In the lab, CaYAlO4 (I4/mmm) shows a refractive index of 1.929 (at 589 nm, greatest principal value).
Task: estimate the r2SCAN, of the electrons alone, at long wavelengths result for CaYAlO4 [I4mm].
Answer: refractive index 1.953 and birefringence 0.032

Q: What does PBE-D4 give for Be-based ZIF with Br at ring position 2 and H at ring positions 4 and 5?
A: The refractive index is 1.464, the static permittivity is 2.34 and the largest sphere that fits is 8.77 Å.

Task: estimate the PBE-D3 result for Zn-based ZIF with H at ring position 2 and Br at ring positions 4 and 5.
Answer: refractive index 1.501, static permittivity 2.56 and largest sphere that fits 8.25 Å

Q: What does the DFT code (rVV10) give for Zn-based ZIF with Cl at ring position 2 and H at ring positions 4 and 5?
A: The refractive index is 1.352, the static permittivity is 2.08 and the density is 1.06 g/cm³.

Task: estimate the PBE-D4 result for LAU-framework SiGeO4 with 0 –CF2– linkages.
Answer: refractive index 1.484, static permittivity 4.02 and density 2.44 g/cm³

Q: What does r2SCAN, of the electrons alone, at long wavelengths give for CdSc2O4 [Fd-3m]?
A: The refractive index is 2.049 and the birefringence is 0.000.

Task: estimate the PBE perturbation theory result for TON-SiGeO4 (0 –CH2– linkers).
Answer: refractive index 1.509

Q: What does PBEsol, of the electrons alone give for Sr2ScSbO6 [C2/m]?
A: The refractive index is 2.070 and the birefringence is 0.016.

Q: What does r2SCAN, of the electrons alone, at long wavelengths give for Bi2Hg5Si4F36 [P-3]?
A: The refractive index is 1.575 and the birefringence is 0.004.